compound & symmetry & functional & result \\
\hline
Ti₆C₅F & #12 & DFT (r2SCAN) & wavelength of the dip in R(λ) 540 nm; minimum reflectance of the dip 37 % \\
La₂Ir₄AlSn₃ intermetallic & #115 & DFT (r2SCAN) & principal component of the electric field gradient at the lanthanum site 4.46 ×10²¹ V/m²; quadrupole asymmetry parameter for lanthanum 0.08; absolute value of eQV_zz/h at the lanthanum nucleus 22.2 MHz; max. NQR freq. (La) 4.75 MHz; principal component of the electric field gradient at the aluminum site -0.65 ×10²¹ V/m²; quadrupole asymmetry parameter for aluminum 0.00 \\
Nb₅Pt intermetallic & #65 & DFT (r2SCAN) & reflectance (λ = 450 nm) 61 %; reflectance (λ = 550 nm) 68 %; reflectance (λ = 633 nm) 69 %; reflectance (λ = 650 nm) 69 % \\
monoclinic germanium(IV) oxide & - & DFT (r2SCAN) & electron m* at 8° relative to the a axis 0.24 m0; electron effective mass in a direction tilted 8 degrees from the perpendicular to the ab plane 0.26 m0; me*[010] 0.28 m0 \\